Formula & Space group & System & Theory & Remark & Result \\
\hline
TaTiO$_{4}$ & P2/c, #13 & - & r²SCAN & the magnetic order is undecided & magnetization M 0.2 Bohr magnetons per atom \\
BiZn$_{4}$Sb$_{7}$ & P2$_{1}$, #4 & (1 3 0) surface & r²SCAN+rVV10 & may be polar & E$_{surf}$ 0.6 J/m2 \\
Ni$_{6}$K$_{5}$O$_{12}$ & P1, #1 & - & r²SCAN+U & - & density ρ 3.52 g/cm^3; decomposition energy (negative if stable) 68 meV/atom \\
Hf2ZnGe2As2 & P-4m2 & compare: mixture & LDA & - & LDA equilibrium volume 17.67 Å³/atom; LDA formation energy -0.609 eV atom⁻¹ \\
TiHfPbBaS$_{6}$ & P2$_{1}$/m, #11 & - & HSE06 & - & theoretical bandgap 1.4 eV \\
SnZn$_{3}$GeTe$_{5}$ & R3m, #160 & - & r²SCAN+rVV10 & - & density ρ 5.87 g/cm^3; decomposition energy (negative if stable) 31 meV/atom; E$_{coh}$ 2.85 eV atom⁻¹ \\
PtSeS & P3m1, #156 & temperature: 600, bands: hse06, doping: 20 & Boltzmann transport at a constant relaxation time (r²SCAN's bands fitted to HSE06's, with spin-orbit coupling) & - & S (n-type, 10²⁰ cm⁻³, 600 K, constant τ) -280 μV/K; conductivity effective mass at an electron concentration of 10²⁰ cm⁻³ and 600 K 0.40 mₑ; N$_{v}$*K* for electrons (n = 10²⁰ cm⁻³, T = 600 K) 11.2; n-type PF_max (600 K, τ = 10 fs) 118.7 μW/(cm K²); n-type PF_max (best axis, 600 K, τ = 10 fs) 121.0 μW/(cm K²); n-type power factor anisotropy at 600 K (best-axis peak over worst-axis value at the same doping) 1.1 \\
VBiCa$_{2}$O$_{6}$ & Cmc2$_{1}$, #36 & - & perturbation theory (r²SCAN) & - & electronic relative permittivity ε$_{el}$ provided to AMSET 3.9 \\
Mg15CoO16 & R-3m & - & r²SCAN+U & the magnetic order is undecided & magnetization M 0.1 Bohr magnetons per atom \\
CdTe & Pa$\bar{3}$, #205 & - & r²SCAN+rVV10 & - & magnetization M 0.0 Bohr magnetons per atom \\
BiGa$_{4}$Sb$_{3}$ & Pmn2$_{1}$, #31 & (0 1 0) surface & r²SCAN & - & IP 4.4 eV \\
SnSrSb$_{2}$ & I$\bar{4}$2d, #122 & temperature: 300, bands: hse06, doping: 20 & Boltzmann transport at a constant relaxation time (r²SCAN's bands fitted to HSE06's, with spin-orbit coupling) & - & p-type Seebeck coefficient S (CRTA, p = 10²⁰ cm⁻³, T = 300 K) 40 μV/K; p-type conductivity mass at 300 K and a doping level of 10²⁰ cm⁻³ 0.32 mₑ; complexity factor N$_{v}$*K* at a hole doping level of 10²⁰ cm⁻³ and T = 300 K 0.9; p-type power factor maximised over carrier concentration at 300 K for a 10 fs scattering time 2.3 μW/(cm K²); maximum p-type power factor along the best axis at 300 K (τ = 10 fs) 4.6 μW/(cm K²); best-to-worst-axis S²σ ratio at 300 K, at the hole concentration that maximizes the best-axis S²σ 3.9 \\